hafnium nitride (space group Fm-3m), random substitution of hafnium by ruthenium, 6% of Hf sites, equivalent to 2.9 per 100 total lattice sites by r²SCAN on PBEsol geometries (remark: many defects may have changed form on relaxing) → density of states at the Fermi level 0.28 states/(eV atom)
cobalt (space group P6_3/mmc), freestanding nanowire (growth direction [2-1-10], diameter 1.52 nm), 43 atoms per period by r²SCAN on rescaled PBEsol geometries (remark: a lower magnetic state may have been missed) → density of states at the Fermi level 0.854 states/(eV atom)